1. aqueous cleavage of the Si-Si bond of SiH-Si across the dimer of a nine-atom cage cut from Si(100) and capped with H (a cluster model of silicon) by F⁻, microsolvated by 3 extra waters, 1 mol/L etchant, associative route: r2SCAN-D4/SMD//B3LYP-D4 (remark: this method missed its lab check; the change with temperature is unreliable) log10 of the per-bond transition state theory rate in s⁻¹ at 80 °C in 1 M etchant -0.5
2. Si-O bond breaking by HF(aq) plus H3O⁺(aq) in SiO2 modeled as a SiF3-OSi(OH)F2 cluster, 3 additional explicit water molecules, 1 M preassociated etchant, associative pathway: PBE0-D3(BJ)/SMD//B3LYP-D4 (remark: this method missed its lab check; the change with temperature is unreliable) decadic logarithm of the Eyring–Polanyi rate per bond in s⁻¹ at 80 °C with the pre-formed etchant complex at 1 mol dm⁻³ 4.8